Simulation summary

compound & symmetry & method & ΔE$_{mix}$ vs. Pbam Ta$_{2}$O$_{5}$ and Pbam Nb$_{2}$O$_{5}$ [meV atom⁻¹] \\
\hline
monoclinic ordered Ta$_{1.5}$Nb$_{0.5}$O$_{5}$ & Pm & DFT-PBEsol & 0.609 \\